Fr3KBrCl3 (Amm2) was studied in HSE06+BSE, where its median energy of optical transitions equals 8.364 eV.

Within v2-sregTM, Ca4HfPtO8 (P2/m) (-4.5% biaxial strain in the (010) plane) is found to have a median energy of optical transitions of 7.615 eV.

NbHf2AlO8 (#119) was studied in DFT (PBEsol), where its median energy of optical transitions equals 8.040 eV and its hole effective mass m_h* harmonically averaged over directions equals 2.098 mₑ.

Within DFT (PBEsol), Cu2ZnSiTe4 (P1) is found to have a median energy of optical transitions of 2.967 eV and a total-energy difference E − E(ordered I-42m) of 4.323 meV atom⁻¹.

Within DFT (PBEsol), Al3B3N3SbP2 (P31m) (+1.5% biaxial strain in the (0001) plane, other dimensions held) is found to have a median energy of optical transitions of 5.132 eV, a total energy per atom referenced to zero strain of 6.344 meV atom⁻¹ and an average of the two in-plane principal stresses (tension taken as positive) of 5.711 GPa.

Ni2In-type strontium fluoride (external pressure of 12 GPa) was studied in r2SCAN-L, where its median energy of optical transitions equals 14.29 eV.

Within r2SCAN meta-GGA, In4Ga3AlSb8 (P-4m2) is found to have a median energy of optical transitions of 3.296 eV.

Within r2SCAN+D3(BJ), Zr2PtS6 (P-31m) (+2% biaxial strain in the (0001) plane, other dimensions held) is found to have a median energy of optical transitions of 3.781 eV, a total energy per atom referenced to zero strain of 7.248 meV atom⁻¹ and an average of the two in-plane principal stresses (tension taken as positive) of 2.658 GPa.

ordered Mg0.5Zn0.5GaAlO4 (#44) was studied in r2SCAN meta-GGA, where its median energy of optical transitions equals 11.92 eV.

GaBi3S3Te3 (#6) (biaxially strained by +2.4% in the (001) plane) was studied in MGGAC, where its median energy of optical transitions equals 3.583 eV.

Ag2AsOF5 (Imm2) (+2% biaxial strain in the (001) plane) was studied in DFT (PBEsol), where its median energy of optical transitions equals 9.071 eV, its total energy per atom referenced to zero strain equals 2.274 meV atom⁻¹ and its average of the two in-plane principal stresses (tension taken as positive) equals 1.378 GPa.

Within DFT (PBEsol), NaCd2InS4 (Cm) (on the lattice of AgCd2InS4) is found to have a median energy of optical transitions of 5.626 eV.

Within TASK, TlAuI4 (#12) (external pressure of 2 GPa) is found to have a median energy of optical transitions of 2.134 eV.

Within r2SCAN meta-GGA, Li3BiO4 (I-43m) (on the lattice of Li3NbO4) is found to have a median energy of optical transitions of 7.970 eV.

antifluorite magnesium germanide (#225) was studied in DFT (PBEsol), where its median energy of optical transitions equals 2.730 eV.

Al3BNP3 (#8) (biaxially strained by +1% in the (010) plane) was studied in r2SCAN meta-GGA, where its median energy of optical transitions equals 5.326 eV, its total energy per atom referenced to zero strain equals 2.457 meV atom⁻¹ and its average of the two in-plane principal stresses (tension taken as positive) equals 2.566 GPa.

Within LAK, CuCNTe (#186) is found to have a median energy of optical transitions of 4.835 eV.

Cs4Te3Se (Pm) was studied in DFT (PBEsol), where its median energy of optical transitions equals 4.628 eV.

CuLi2SbS4 (#7) (biaxially strained by -1% in the (001) plane) was studied in DFT (PBEsol), where its median energy of optical transitions equals 4.133 eV, its total energy per atom referenced to zero strain equals 0.924 meV atom⁻¹ and its average of the two in-plane principal stresses (tension taken as positive) equals -0.629 GPa.

Kr (krypton) (#225) (external pressure of 6 GPa) was studied in DFT-LDA, where its median energy of optical transitions equals 12.05 eV.

CdBa2SeO6 (#225) (at the lattice parameters of Ba2MgSeO6) was studied in DFT (PBEsol), where its median energy of optical transitions equals 8.170 eV.

Ga2AlB2N5 (Imm2) (+1.8% shear strain between [010] and [001]) was studied in r2SCAN meta-GGA, where its median energy of optical transitions equals 9.746 eV, its total energy per atom referenced to zero strain equals 2.026 meV atom⁻¹ and its shearing stress (τ) equals 4.101 GPa.

Within r2SCANh, IrAsTe (#29) (-2.25% uniaxial strain parallel to [010]) is found to have a median energy of optical transitions of 4.451 eV.

Within HSE06+BSE, Na3CrH6 (C2/m) (-1.5% biaxial strain in the (001) plane) is found to have a median energy of optical transitions of 6.085 eV.